{"formula": "AsOF", "sg": "Cc, #9", "xc": "r²SCAN+D3(BJ)", "m_e* [mₑ]": 0.88}